DFT results

TlCdCl$_{3}$ [Pnma], (001)-oriented surface / r2SCAN+rVV10 / surface energy: 0.25 J/m²
Zn$_{2}$Te$_{3}$O$_{8}$ [C2/c], (110)-oriented surface / r2SCAN meta-GGA / surface energy: 0.40 J/m²
Ba$_{8}$Sr$_{7}$Bi$_{8}$PdIn$_{8}$O$_{48}$ [P1], (1$\bar{1}$1)-oriented surface / r2SCAN meta-GGA (remark: may be polar) / surface energy: 1.01 J/m²
In$_{2}$Te [P$\bar{3}$m1], (01$\bar{1}$2)-oriented surface / r2SCAN+rVV10 / surface energy: 0.44 J/m²